Calculations on the (110) surface of Sm4IrTl [F-43m] with r2SCAN yield a surface formation energy of 1.08 J/m2.
With r2SCAN, we obtain for tetragonal Ta3Mo2Ni4 [I4/mmm, No. 139] a bulk modulus B of 241 GPa.
With r2SCAN, we obtain for orthorhombic ScPtGe [Pnma, No. 62] a modulus of elasticity in shear of 53 GPa and a Young's modulus of 142 GPa.
With r2SCAN, we obtain for triclinic BaMg3Al2Si2O10F2 [P-1, No. 2] a crystallographic density Dx of 3.53 g/cm^3, a ΔE vs. competing phases of -27 meV per atom and a crystal binding energy relative to isolated atoms of 6.04 eV/atom.
Calculations on the (100) orthorhombic Ba2AuO3 surface [Cmcm, No. 63] with r2SCAN+rVV10 yield an IP of 2.97 eV.
Calculations on the (001) surface of Pb2ThHfS6 [P21/c] with r2SCAN yield a surface formation energy of 0.45 J/m2.
With r2SCAN, we obtain for monoclinic SrMg9Pd3 [C2/m, No. 12] a crystallographic density Dx of 3.86 g/cm^3, a ΔE vs. competing phases of 42 meV per atom, a crystal binding energy relative to isolated atoms of 2.63 eV/atom and a DOS(EF) of 0.43 per eV per atom.
With r2SCAN+U, we obtain for monoclinic KLiCu2Si4O10F2 [C2/m, No. 12] a calculated direct gap Eg^dir of 2.53 eV.
Calculations on monoclinic Bi7AsO12 [Pm, No. 6] with r2SCAN yield a crystallographic density Dx of 8.52 g/cm^3 and a crystal binding energy relative to isolated atoms of 3.89 eV/atom.
With r2SCAN+rVV10, we obtain for tetragonal Mg5Bi2Te2 [P-4m2, No. 115] a crystallographic density Dx of 4.59 g/cm^3, a ΔE vs. competing phases of 7 meV per atom and a crystal binding energy relative to isolated atoms of 2.75 eV/atom.
With r2SCAN, we obtain for the (110) surface of Co2GeSi [P21] (no spin) a surface formation energy of 1.67 J/m2.
Calculations on tetragonal Ca2As2O7 [P4_12_12, No. 92] with r2SCAN yield a depth of the in-gap state of the self-trapped hole of 2.26 eV, an EST (hole) of 0.89 eV and an O-site self-trapped hole (STH) level above the valence band edge of 2.26 eV.
With r2SCAN, we obtain for Hf3Si2N6 [P63/mmc] a magnetic moment of 0.00 μB per atom.
Calculations on orthorhombic Ca3Cu12PdO16 [Fmm2, No. 42] with HSE06 yield a calculated electronic band gap of 2.21 eV.
Calculations on orthorhombic V2WCo3GaGe2 [Imm2, No. 44] with r2SCAN yield a magnetic moment of 0.00 μB per atom.
With HSEsol, we obtain for triclinic Ag16CdIn15Se16S15I [P1, No. 1] a crystallographic density Dx of 5.48 g/cm^3 and a ΔE vs. competing phases of 17 meV per atom.
With r2SCAN+rVV10, we obtain for trigonal Cu2MgI4 [P-3m1, No. 164] a calculated electronic band gap of 2.38 eV.
Calculations on the (110) monoclinic CaAlSiN3 surface [Cc, No. 9] with r2SCAN (remark: may be polar) yield a surface formation energy of 1.83 J/m2.
Calculations on rhombohedral HoGeTe3 [R-3, No. 148] with r2SCAN+rVV10 yield a bulk modulus B of 24 GPa.
Calculations on orthorhombic CsCuAl2Te4 [Ima2, No. 46] with r2SCAN+rVV10 yield a mean atomic volume of 36.8 A^3/atom.
Calculations on rhombohedral Sm3AsS3 [R3c, No. 161] with r2SCAN+rVV10 yield a formation energy per atom of -2.23 eV/atom.
With PBEsol, we obtain for Mg24Zn7TiS32 [Pm-3m] (remark: the magnetic order is undecided) a magnetic moment of 0.02 μB per atom.
Calculations on tetragonal CsCu6Ge2 [P4/mmm, No. 123] with r2SCAN yield a calculated electronic band gap of 0.00 eV.
Calculations on the (311) tetragonal ScVRu2 surface [P4/mmm, No. 123] with r2SCAN yield an electron work function of 3.48 eV.